Within r2SCAN, PbBiF5 (Pm) is found to have a V/N of 16 A^3/atom.

GdSbO2Br2 (P4mm) was studied in r2SCAN+rVV10, where its largest atomic magnetic moment equals 6.86 Bohr magnetons, its magnetization equals 0.00 T and its ferromagnetic stabilization energy relative to the lowest competing magnetic order equals -2 meV per magnetic atom.